Calculated properties

At the transition-state theory on rev-vdW-DF2//r2SCAN+rVV10 level, the reaction N-H* + HfCl4 → N-HfCl3* + HCl at a full inhibitor layer of butanethiol (bound by BuSH + NH2* → C4H9S* + NH3; 3.8 per nm²), less one molecule per cell, on aminated monoclinic HfO$_2$(001) with 3.8 × 10¹⁴ cm⁻² bridging NH$_2$ and 3.8 × 10¹⁴ cm⁻² bridging OH (supercell area 1.06 nm², p$_{gas}$ = 10 Pa) (remark: not checked against measurements; an unconfirmed saddle; the slab has a lower form; with estimated vibrations) shows a log10(k/s⁻¹) from the adsorbed state at 250 °C of -7.1.